Simulation summary

[DFT-HSE06] monoclinic HfO2 (P21/c), Ca on Hf's site next to Sn on Hf's site: binding energy Eb (EF = Ev + Eg/2, > 0 is attractive) = 0.11 eV